Calculated properties

Q: What does DFT (PBEsol) give for ordered In₀.₂Al₀.₈P (space group R3m)?
A: The low-frequency dielectric constant is 11.1.